DFT results

| Compound | Symmetry | System | Functional | Remark | Magnetic moment [μ_B/atom] |
|---|---|---|---|---|---|
| B8 Co1 Mn1 | P2/m | +3% isotropic strain within the (001) plane | PW91 | - | 0.11 |
| Fe2 O8 Sr3 V1 | P1 | - | r2SCAN | - | 0.28 |
| Cr3 Mn1 Si4 | R3 | +0.8% isotropic strain within the (0001) plane | LDA | doubtful | 0.12 |
| La1 Li1 O4 V1 | P4/nmm | AFM stacking of FM (100) layers | PBEsol+U | - | 0.00 |
| MoSn2Se6 | C2/m | - | r2SCAN | not the ground state | 0.17 |
| SrFe2P4O14 | P-1 | - | r2SCAN | - | 0.00 |
| Cr2 Cs1 F12 Rb3 | P-4m2 | - | r2SCAN | - | 0.22 |
| In1 N1 Pr3 | Pm-3m | - | TPSS | - | 1.36 |
| Fe1 Na1 Nb2 O6 | P4/mmm | - | LAK | - | 0.32 |
| Bi1 O3 Ru1 | R3m | - | PBE | - | 0.07 |
| As4 Fe4 K1 Rb1 | Cmmm | - | PBE | - | 0.33 |
| Co2 Fe3 Mn1 | P4/mmm | - | PBEsol | - | 2.07 |